First-principles data

Pb2GeSn (space group P3m1) by PET-OMat-S (machine-learned potential) -> bulk modulus B 30 GPa
intermetallic Li3Pb (space group Fm-3m) by GGA-PBE -> bulk modulus B 25 GPa